Q: What does r2SCAN+rVV10 give for an O atom (bonded to 2 H, and to Ga of the surface; donating an H bond to O) of intact adsorbed H2O on amorphous InGaZnO4 with a surface OH density of 6.9 nm⁻² (adsorbed at a surface density of 0.86 × 10¹⁴ per cm²) (remark: one small patch, and a learned potential made the glass; the surface is metastable, as it has a lower form)?
A: The min. O-H bond distance is 0.97 Å, the longest O–H bond length is 1.00 Å, the bond length between adsorbate O and surface Ga is 2.19 Å, the donated H-bond length (H···O) is 1.62 Å and the height relative to the topmost heavy atom of the surface before adsorption is -1.5 Å.

Task: estimate the r2SCAN+rVV10 result for a surface O atom (bonded to 2 H and Hf; donating an H bond to O; 0.1 Å above the adsorbate-free surface's top heavy atom) beside intact adsorbed AlEt3 on hydroxylated (-111) surface of monoclinic HfO2 with 2.3 terminal and 2.3 bridging OH groups per nm² (adsorbed at a surface density of 0.76 × 10¹⁴ per cm²) (remark: a bond of the surface opens).
Answer: min. O-H bond distance 0.96 Å, longest O–H bond length 1.00 Å, oxygen–hafnium bond length 2.25 Å and donated H-bond length (H···O) 1.68 Å